Crystal, Symmetry, Case, Method, Density of states within about 0.2 eV of the Fermi level [states/eV per atom], Energy relative to the unstrained cell [meV/atom], "Mean in-plane stress, positive in tension [GPa]"
rhombohedral TiWVC2, R3m, "(0001) biaxial strain, ε = +2.4%", r2SCAN meta-GGA, 0.388, 18.76, 10.95